Ge₃N₄ in I-43d, Al_Ge defect, 1 in 12 by GGA-PBEsol -> substitution energy -1.26 eV
Zn₂VAsO₇ in Cm, Br_O defect (site 3 of 5), 1 in 21 by GGA-PBE (remark: doubtful: it includes the strain energy of another functional's geometry) -> substitution energy 2.85 eV
Si₃C in P-4m2, O_C defect, 1 in 8 by r²SCAN -> substitution energy -3.47 eV
MgCdZnO₃ in P3m1, P_O defect (next to 3 Cd and 3 Zn), 1 in 12 by GGA-PBEsol -> substitution energy 4.73 eV
MgHfSi₂O₇ in C2, Ga_Si defect, 1 in 6 by r²SCAN (remark: doubtful: it includes the strain energy of another functional's geometry) -> substitution energy 5.77 eV
Ga₃Al₃AsSb₅ in P1, Ge_Sb defect (site 3 of 5), 1 in 10 by PET-MAD-S 1.6+D3(BJ) (machine-learned potential) -> substitution energy 0.63 eV
BaHfO₂S in P4mm, Fe_Hf defect, 1 in 8 by r²SCAN -> substitution energy 7.62 eV
CsHg2 in Fd-3m, Ba substituting for Cs, 1 in 8 by PET-OMAD-S (machine-learned potential) -> substitution energy -0.45 eV
Ga₃AlN₃As in P3m1, C_N defect (site 3 of 3), 1 in 12 by LDA (remark: doubtful: it includes the strain energy of another functional's geometry) -> substitution energy 1.91 eV
rhombohedral FeF₃ in R-3c, Cl_F defect, 1 in 24 by LDA (remark: not the ground state) -> substitution energy 2.40 eV
AlTaCSi in R3m, Sb_Si defect, 1 in 7 by SevenNet-l3i5 (machine-learned potential) (remark: doubtful: it relaxed to a cell whose proportions differ from the given one's by over 8%) -> substitution energy 0.82 eV
Zr₂NbMoN₄ in Pmm2, Pb_Nb defect, 1 in 4 by LDA -> substitution energy 4.41 eV
Ba₃W₂O₉ in R-3c, Sr_Ba defect, 1 in 6 by LDA -> substitution energy 0.22 eV
InGaNSb in R3m, Co_Ga defect, 1 in 7 by r²SCAN -> substitution energy 0.15 eV
Co2Si in Pnma, Fe substituting for Co (site 1 of 2), 1 in 16 by SevenNet-0 (machine-learned potential) -> substitution energy 0.15 eV
ordered Sn₀.₃₁₂₅Ge₀.₆₈₇₅ in Pmm2, Sb_Sn defect (site 1 of 3), 1 in 10 by GGA-PBE (remark: doubtful: it includes the strain energy of another functional's geometry) -> substitution energy 0.28 eV
Cd₂GaTaP₄ in Pmm2, Si_P defect (next to 2 Cd and 2 Ta), 1 in 16 by PET-OMat-S (machine-learned potential) -> substitution energy 1.94 eV
ordered WS₁.₇₅Se₀.₂₅ in Cm, Cl_S defect (site 4 of 7), 1 in 14 by PBE+D3(BJ) -> substitution energy 1.67 eV
In₃GaP₂As₂ in R3m, Si_As defect (next to 3 Ga and 1 In), 1 in 8 by GGA-PBE -> substitution energy 1.43 eV
ordered Ga₀.₅Al₀.₅Sb in R3m, Sn_Al defect, 1 in 7 by revPBE (remark: doubtful: it includes the strain energy of another functional's geometry) -> substitution energy 0.63 eV
rhombohedral AlF₃, Cd_Al defect, 1 in 8 by MACE-MPA-0 (machine-learned potential) -> substitution energy 7.06 eV
GeSi7 in R3, Al substituting for Si (site 1 of 3), under -1.5% of biaxial strain in the (0001) plane ({111} on the underlying cubic axes), 1 in 28 by GGA-PBEsol -> substitution energy 0.24 eV
ordered Sn₀.₅Si₀.₅O₂ in P-42₁m, Ge_Sn defect, 1 in 4 by GGA-PBE (remark: doubtful: it includes the strain energy of another functional's geometry) -> substitution energy -0.03 eV
Sc2InN3 in P-3m1, Sn substituting for In, 1 in 8 by PET-MAD-S 1.6 (machine-learned potential) -> substitution energy 0.20 eV
WMoSe₃Te in P3m1, In_W defect, 1 in 4 by r²SCAN+rVV10 (remark: doubtful: it includes the strain energy of another functional's geometry) -> substitution energy 3.50 eV
Ba₂AgSb in Fm-3m, Pb_Sb defect, 1 in 8 by GGA-PBEsol (remark: doubtful) -> substitution energy 1.06 eV
Mg2Hf3O8 in P63mc, Cu substituting for Mg (4-fold site), 1 in 4 by SevenNet-0 (machine-learned potential) -> substitution energy 4.72 eV
1T-PdTe₂, Br_Te defect, under +0.8% of biaxial strain in the (0001) plane, 1 in 18 by PET-OMat-S (machine-learned potential) -> substitution energy -0.08 eV
Sc₅InN₆ in P2/m, S_N defect (site 3 of 4), 1 in 12 by MACE-MPA-0+D3(BJ) (machine-learned potential) -> substitution energy 0.88 eV
ordered Si₀.₅Ge₀.₁₂₅Sn₀.₃₇₅ in Cm, Bi_Ge defect, 1 in 4 by LDA (remark: doubtful: it includes the strain energy of another functional's geometry) -> substitution energy 1.00 eV
In₃Ga₂As₂Sb₃ in Cm, Si_As defect (next to 3 Ga and 1 In), 1 in 6 by GGA-PBEsol -> substitution energy 0.90 eV
Mo₃Al₂C in P4₁32, Si_C defect, 1 in 4 by MACE-MPA-0 (machine-learned potential) -> substitution energy 0.98 eV